We ran DFT-PBEsol on a (11-20) slab of ordered InP0.6Sb0.4 (R3m, no. 160) (8.7 Å film) and found that its surface energy per unit area is 0.47 J/m².
We ran DFT (LDA) on the (010) surface of Zr2NbCN2 (Imm2) (9.0 Å film) (remark: doubtful: it includes the strain energy of another functional's geometry) and found that its surface energy per unit area is 1.79 J/m².
We ran PET-MAD-S 1.6 (machine-learned potential) on the (001) surface of MnP (Pnma) (11.6 Å film) and found that its surface energy per unit area is 2.57 J/m².
We ran DFT-PBE on a (100) slab of TiIrSi2 (Pmn21, no. 31) (5.9 Å film) (remark: doubtful: it includes the strain energy of another functional's geometry) and found that its surface energy per unit area is 1.45 J/m².
When a (001) slab of rock salt NaF (Fm-3m, no. 225) (4.5 Å film) is calculated with DFT (LDA), the surface energy per unit area is 0.40 J/m².
When the (001) surface of WC (Cmcm) (4.5 Å film) is calculated with PET-OMAD-S (machine-learned potential), the surface energy per unit area is 3.57 J/m². Experimentally, WC (P-6m2) has a mean surface energy of 2.8 J/m².
We ran DFT-PBEsol on a (110) slab of Au (17.3 Å film) and found that its surface energy per unit area is 1.23 J/m². Measurements on Au (fcc, Fm-3m) find a mean surface energy of 1.4 J/m² (solid surface tension).
When a (11-20) slab of ZnGeAs2 (R3m, no. 160) (4.0 Å film) is calculated with DFT-PBE (remark: doubtful: it includes the strain energy of another functional's geometry), the surface energy per unit area is 0.36 J/m².